First-principles data

Task: estimate the r2SCAN+rVV10 result for an individual Nb atom on an uncovered NiAl(110) substrate.
Answer: distance to the nearest Ni atom (at its lowest site) 2.32 Å, height above the clean surface's outermost atom (at its lowest site) 1.53 Å, Bader charge (at its lowest site) -0.10 e and magnitude of its Hirshfeld spin moment (at its lowest site) 0.00 μB